r2SCAN+U shifted to the HSE06 gap predicts that ZnNiF4 [C2/c] has a zero-frequency electronic refractive index of 1.56, a high-frequency dielectric constant ε$_{∞}$ of 2.42, a refractive index n (λ = 589 nm) of 1.57, a long-wavelength Δn of 0.012, a birefringence at a wavelength of 589 nm of 0.013 and a constringence of 68.
r2SCAN meta-GGA predicts that Y5PS5 [C2/m] has an intensity reflection coefficient at 450 nm of 18 %, an intensity reflection coefficient at 550 nm of 8 %, an intensity reflection coefficient at 633 nm of 6 % and an intensity reflection coefficient at 650 nm of 8 %.
r2SCAN meta-GGA gives VAu$_{8}$ [I4/mmm, tetragonal] a density of states at the Fermi level with spin-orbit coupling of 0.53 per eV per atom.
r2SCAN meta-GGA predicts that Na$_{2}$SmBiS$_{4}$ [P2/m, monoclinic] has a m$_{e}$* of 0.42 m0.